r2SCAN meta-GGA predicts that a nearest-neighbor Ti_{Hf}–Mg_{Hf} pair in ferroelectric orthorhombic hafnium oxide (remark: the host may rearrange around Mg_Hf–Ti_Hf(0)) has a metastable (0/-) CTL above the VBM of 0.85 eV.